Within v2-sregTM, NbPt3S8 [#164] (+2.4% biaxial strain in the (0001) plane) is found to have a density of states N(E) averaged over approximately E_F ± 0.4 eV of 0.230 states/eV per atom.